tetragonal TlNa2PSe4 (I-42m, No. 121) (at 4 GPa) was studied in r2SCAN meta-GGA (remark: without LO-TO splitting), where its top optical phonon equals 432 cm-1.

Ti$_{3}$RuAl$_{2}$ (P4/mmm) was studied in HSE06 hybrid DFT (remark: without LO-TO splitting), where its top optical phonon equals 313 cm-1.

Within r2SCAN meta-GGA, BaSrGe2O6 (Fm-3m) (remark: without LO-TO splitting) is found to have a top optical phonon of 742 cm-1.

Within DFT (PBEsol), LaRu2Ga3 (P6/mmm) (remark: without LO-TO splitting) is found to have a top optical phonon of 263 cm-1.

Within rev-vdW-DF2, cadmium chloride (P$\bar{3}$m1) (remark: without LO-TO splitting) is found to have a top optical phonon of 220 cm-1.

Sc$_{2}$ZrAg$_{3}$ (P4/mmm) was studied in MACE-MPA-0 (machine-learned potential) (remark: without LO-TO splitting), where its top optical phonon equals 167 cm-1.

Within HSE06 hybrid DFT, LuMo$_{5}$ (P4/mmm) (-0.5% [100] uniaxial strain) (remark: without LO-TO splitting) is found to have a top optical phonon of 279 cm-1.

Within PET-OMAD-S (machine-learned potential), Mg$_{4}$Cd$_{3}$O$_{7}$ (I4/mmm) (remark: without LO-TO splitting) is found to have a top optical phonon of 634 cm-1.